DFT results

| Formula | Space group | System | Theory | Remark | Result |
|---|---|---|---|---|---|
| In3NAsSb | Cm | - | PET-OMat-S (machine-learned potential) | - | lowest optical phonon at the zone centre (negative if imaginary) 41.63 cm⁻¹ |
| C$_{5}$Nb$_{2}$Ta$_{8}$ | No. 2 | neutral tantalum vacancy (site 2 of 4), 30-atom supercell, referenced to the pure elements | DFT (PBEsol) | - | formation energy 5.53 eV |
| (010) HgSeTeZn surface | No. 31 | t$_{film}$ = 8.7 Å | DFT (r2SCAN) | - | electron affinity 3.91 eV |
| (100) nickel selenite surface | No. 62 | t$_{film}$ = 11.7 Å | hybrid DFT (HSE06) | not the ground state | mean distance to the nearest neighbour 1.780 Å; distance between the film's outermost nuclei 10.80 Å; shortest distance between two atoms 1.699 Å |
| GeHf$_{2}$O$_{8}$Sn | No. 12 | neutral hafnium vacancy, cell size N$_{atoms}$ = 36 | DFT (PBEsol) | - | net spin moment of the cell 3.927 μB; largest spin moment on one atom 0.418 μB |
| CoNi2Pd4Sb | P4/mmm | - | DFT (PBEsol) | - | density of states within about 0.4 eV of the Fermi level 1.131 states/eV per atom; spin polarisation near the Fermi level -55.32 %; largest spin moment on one atom 2.010 μB; energy of mixing from CoNi6Sb and CoPd6Sb in the P4/mmm structure 18.17 meV/atom |
| (100) AgGaO$_{4}$Zn$_{2}$ surface | No. 121 | t$_{film}$ = 9.6 Å | DFT (PBEsol) | - | electron affinity 6.18 eV |
| La$_{2}$LiMoO$_{6}$ | No. 14 | neutral lithium vacancy, 40-atom supercell, referenced to the pure elements | hybrid DFT (HSE06) | - | formation energy 2.68 eV |
| BrSbTe | No. 156 | sulfur-on-tellurium substitution, 1 out of 9 | r2SCAN+D3(BJ) | - | lattice constant a 4.155 Å; lattice constant c 6.699 Å; mean distance from the doped site to its 3 nearest neighbours 2.665 Å; change in volume per atom -1.067 % |
| N$_{6}$TiZr$_{5}$ | No. 164 | - | HISS | - | density of states within about 0.4 eV of the Fermi level 0.287 states/eV per atom |
| (100) BLiMgN$_{2}$ surface | No. 119 | t$_{film}$ = 11.3 Å | revTPSS | - | calculated smallest direct gap 2.752 eV |
| TaPt2 | Pnma | (001) surface, 8.5 Å film | SevenNet-0 (machine-learned potential) | - | surface energy 1.55 J/m2 |